We ran r²SCAN+U on Tl3Mn2CrF9 (C2/m) and found that its electron mass (along b) is 0.41 m_e, its electron mass (at 22° from [101]) is 0.42 m_e and its electron mass (at 2° from [10−1]) is 0.80 m_e. We ran r²SCAN+rVV10 on BaEuCu2Sb2 (#164) and found that its states at Fermi level with spin-orbit coupling is 0.32 per eV per atom. When Sc5RhGa4 (#123) is calculated with r2SCAN meta-GGA, the absorption of a small sphere in water (400 to 700 nm) is 15 μm²/μm³ and the absorption of a small sphere in water (700 to 1350 nm) is 3.5 μm²/μm³. When Rb2HgSe2 (#72) is calculated with HSE06 hybrid DFT, the theoretical band gap is 2.23 eV.